With r2SCAN + Landauer transport, we obtain for hcp Ru(0001) (bottom) / HfSi(010) in the FeB structure (top) (from bottom to top, interface supercell of 12:2 surface cells, strain no more than 1.7%, close-packed rows 1° off those of the crystal before) (remark: this method missed its lab check on sharp joins of pure metals; an idealized interface; may not be converged) an area-normalized resistance of 5.23 fΩ m², a mean probability of electron backscattering into the lower Ru for incidence from that side of 92.4 %, a mean electron reflection probability for incidence from the upper HfSi of 44.3 % and an areal Landauer conductance of 0.1307 ×10¹⁵ S/m².
Calculations on the asymmetric 8.2° tilt grain boundary about [0001], (1 -2 1 0)/(3 -8 5 0) in hcp Ru with r2SCAN + Landauer transport (remark: this method missed its lab check; a lower structure may exist) yield an area-normalized resistance of 0.278 fΩ m², a mean electron reflection probability for incidence from the (1 -2 1 0) grain of 28.5 %, a mean electron reflection probability for incidence from the (3 -8 5 0) grain of 29.2 % and an areal Landauer conductance of 1.039 ×10¹⁵ S/m².
With PBEsol + Landauer transport, we obtain for the Σ7 (321)[-111] symmetric tilt grain boundary in bcc Mo (remark: the same calculation in r2SCAN missed its lab check) an area-normalized resistance of 0.732 fΩ m², a mean electron reflection probability of 47.5 % and an areal Landauer conductance of 0.6478 ×10¹⁵ S/m².
With LAK + Landauer transport, we obtain for the Σ5 (110)/(7-10)[001] asymmetric tilt grain boundary in fcc Cu (remark: the same calculation in r2SCAN missed its lab check) an area-normalized resistance of 0.215 fΩ m², a mean electron reflection probability for incidence from the (110) grain of 21.6 %, a mean electron reflection probability for incidence from the (7-10) grain of 17.9 % and an areal Landauer conductance of 0.9180 ×10¹⁵ S/m².
Calculations on RuAl (CsCl prototype) with Al replaced by Ru at the asymmetric Σ27 (1 -4 1)//(-11 -4 5) 35.4° grain boundary (antisite coverage 7.06 atoms/nm², most stable arrangement identified) with LAK + Landauer transport (remark: the same calculation in r2SCAN missed its lab check on pure metals' clean boundaries; without spin, though a magnetic state lies lower) yield an area-normalized resistance of 2.06 fΩ m², a mean electron reflection probability for incidence from the (1 -4 1) grain of 72.7 %, a mean electron reflection probability for incidence from the (-11 -4 5) grain of 73.7 % and an areal Landauer conductance of 0.3554 ×10¹⁵ S/m².
With PBEsol + Landauer transport, we obtain for the Σ57 (558)[1-10] symmetric tilt grain boundary in bcc W (remark: the same calculation in r2SCAN missed its lab check) an area-normalized resistance of 1.09 fΩ m², a mean electron reflection probability of 50.2 % and an areal Landauer conductance of 0.4591 ×10¹⁵ S/m².
Calculations on the Ir-rich antiphase boundary on (1 1 1) with displacement vector 1/2[1 -1 1] in CsCl-type IrAl with PBEsol with spin–orbit coupling + Landauer transport (remark: the same calculation in r2SCAN missed its lab check on pure metals' clean boundaries; may not be converged) yield an area-normalized resistance of 5.72 fΩ m², a mean electron reflection probability of 63.8 % and an areal Landauer conductance of 0.1115 ×10¹⁵ S/m².
Calculations on the fcc Cu(111) / 4 atomic planes of rock-salt ZrN(001) / fcc Cu(111) junction (listed from the bottom up, matched at 15:8:15 surface cells, strained by up to 1.7%, close-packed rows parallel, the two leads aligned) with LAK + Landauer transport (remark: the same calculation in r2SCAN missed its lab check on sharp joins of pure metals; an idealized interface) yield an area-normalized resistance of 3.41 fΩ m², a mean electron reflection probability of 79.2 % and an areal Landauer conductance of 0.2322 ×10¹⁵ S/m².
With LAK + Landauer transport, we obtain for the Σ11 (332)[1-10] symmetric tilt grain boundary in CsCl-type NiAl (remark: the same calculation in r2SCAN missed its lab check on pure metals' clean boundaries) an area-normalized resistance of 0.830 fΩ m², a mean electron reflection probability of 47.0 % and an areal Landauer conductance of 0.5664 ×10¹⁵ S/m².
Calculations on the asymmetric 48.6° grain boundary (2 -5 0)/(-14 -1 8) (Σ87) in fcc Ir with PBEsol with spin–orbit coupling + Landauer transport (remark: the same calculation in r2SCAN missed its lab check) yield an area-normalized resistance of 0.648 fΩ m², a mean electron reflection probability of 55.8 % and an areal Landauer conductance of 0.8614 ×10¹⁵ S/m².
Calculations on the Σ55 (9-52)[11-2] symmetric tilt grain boundary in fcc Al with r2SCAN + Landauer transport (remark: this method missed its lab check) yield an area-normalized resistance of 0.343 fΩ m², a mean electron reflection probability of 32.6 % and an areal Landauer conductance of 0.9496 ×10¹⁵ S/m².
Calculations on the Σ7 (21-30)[0001] symmetric tilt grain boundary in hcp Zr with LAK + Landauer transport (remark: the same calculation in r2SCAN missed its lab check; a lower structure may exist; may depend on the cell's size) yield an area-normalized resistance of 2.75 fΩ m², a mean electron reflection probability of 56.6 % and an areal Landauer conductance of 0.2055 ×10¹⁵ S/m².
With r2SCAN + Landauer transport, we obtain for the Σ5 (001) twist grain boundary in fcc Rh (remark: this method missed its lab check) an area-normalized resistance of 0.398 fΩ m², a mean electron reflection probability of 48.6 % and an areal Landauer conductance of 1.223 ×10¹⁵ S/m².
Calculations on the CsCl-type RuAl(110) / about 10 Å of melt-quenched TaN / CsCl-type RuAl(110) junction (the lowest in energy of 3 small samples, listed from the bottom up, close-packed rows parallel) with PBEsol + Landauer transport (remark: the same calculation in r2SCAN missed its lab check on sharp joins of pure metals; a learned potential made the glass) yield an area-normalized resistance of 5.34 fΩ m², a mean electron reflection probability of 87.9 % and an areal Landauer conductance of 0.1647 ×10¹⁵ S/m².
Calculations on the Σ9 (111)/(-1-15)[1-10] asymmetric tilt grain boundary in rock-salt TiC with PBEsol + Landauer transport (remark: the same calculation in r2SCAN missed its lab check on pure metals' clean boundaries) yield an area-normalized resistance of 19.7 fΩ m², a mean electron reflection probability for incidence from the (111) grain of 86.7 %, a mean electron reflection probability for incidence from the (-1-15) grain of 86.0 % and an areal Landauer conductance of 0.04375 ×10¹⁵ S/m².
With LAK + Landauer transport, we obtain for the fcc Rh(111) / Rh2Si-terminated MnP-type RhSi(101) junction (from bottom to top, 12:3 cell coincidence, strain no more than 2.4%, close-packed rows aligned) (remark: the same calculation in r2SCAN missed its lab check on sharp joins of pure metals; an idealized interface; may not be converged; sensitive to the cell, as the crystal has few channels) an area-normalized resistance of 5.72 fΩ m², a mean probability of electron backscattering into the lower Rh for incidence from that side of 94.7 %, a mean electron reflection probability for incidence from the upper RhSi of 38.4 % and an areal Landauer conductance of 0.1164 ×10¹⁵ S/m².